First-principles data

At the DFT-r2SCAN level, Al6InN7 (R3m) shows an effective mass of electrons of 0.45 m₀. At the DFT-PBEsol level, HgSr2O3 (I4/mmm) shows an effective mass of electrons of 0.29 m₀. At the DFT-r2SCAN level, Ga4InSb5 (I-4m2) (remark: doubtful: the gap is so narrow that the bands may be inverted) shows an effective mass of electrons of 0.02 m₀. At the OFR2 level, TiCa2GeO6 (Fm-3m) shows an effective mass of electrons of 1.44 m₀. According to DFT-r2SCAN, Rb2SnTeO6 (R3) has an effective mass of electrons of 0.45 m₀. According to DFT-r2SCAN, AgCsBr2 (R-3m) has an effective mass of electrons of 0.32 m₀. At the DFT-PBEsol level, AgLi4NI2 (Immm) shows an effective mass of electrons of 0.27 m₀. At the DFT-r2SCAN level, V2Sr2BaO8 (R3m) shows an effective mass of electrons of 2.17 m₀. At the r2SCAN+rVV10 level, Mo2S2SeTe (Cm) (remark: doubtful) shows an effective mass of electrons of 0.64 m₀. According to DFT-PBEsol, Cd3Zn2Se3Te2 (Cm) has an effective mass of electrons of 0.06 m₀. According to r2SCAN+rVV10, Mg3BeSe2Te2 (Pmm2) has an effective mass of electrons of 0.26 m₀. At the DFT (LDA) level, SrBa2As2 (P-3m1) shows an effective mass of electrons of 0.42 m₀. According to mBEEF, ZnBe2MgSe3S (Cm) has an effective mass of electrons of 0.29 m₀. At the DFT-r2SCAN level, Zn2AcPAsN3 (Cm) shows an effective mass of electrons of 0.29 m₀. At the DFT-PBEsol level, Be2Si2PAs3 (C2) shows an effective mass of electrons of 0.35 m₀. According to r2SCAN+rVV10, ZrKCs2OH5 (I4mm) has an effective mass of electrons of 0.82 m₀. At the HSE06+D3(BJ) level, N4I3BrCl4 (P-1) shows an effective mass of electrons of 1.67 m₀. According to AM05, Sc2O2Se (P-3m1) has an effective mass of electrons of 0.75 m₀. At the rVV10 level, SnGa2I6 (R3) shows an effective mass of electrons of 0.41 m₀. According to WC, InNaSTe (Cc) has an effective mass of electrons of 0.22 m₀. According to DFT (LDA), Sn2SiC3 (Imm2) (remark: doubtful) has an effective mass of electrons of 0.31 m₀. At the DFT-r2SCAN level, NbTaCaO6 (Cm) (remark: doubtful) shows an effective mass of electrons of 1.53 m₀. At the HISS+SOC level, Sn2HgMgAs4 (I-4) shows an effective mass of electrons of 0.05 m₀. According to DFT-r2SCAN, Ge2BiSbTe5 (Cm) (remark: doubtful: the gap is so narrow that the bands may be inverted) has an effective mass of electrons of 0.10 m₀.